First-principles data

Compound	Space group	Method	Result
FePt4 intermetallic	R-3m	DFT (r2SCAN)	iron site moment 3.28 Bohr magnetons
platinum aluminum oxide (PtAlO4)	I4_1md	DFT (r2SCAN)	platinum site moment 0.28 Bohr magnetons
C28H40Cl4N2Nb	P1	r²SCAN+rVV10	niobium site moment 0.27 Bohr magnetons
Hf3FeZn2 intermetallic	Cmmm	DFT (r2SCAN)	iron site moment 1.71 Bohr magnetons
cesium sodium protactinium sulfide (Cs2NaPa3S8)	R3m	r²SCAN+rVV10	protactinium site moment 0.59 Bohr magnetons
Na2Ni(AsO4)(CO3)	P2_1/m	r²SCAN+U	nickel site moment 1.25 Bohr magnetons
strontium uranium sulfide (Sr2US4)	Pbam	r²SCAN+rVV10	uranium site moment 1.90 Bohr magnetons
calcium titanium ruthenium oxide (CaTiRuO6)	P-3	DFT (r2SCAN)	ruthenium site moment 1.08 Bohr magnetons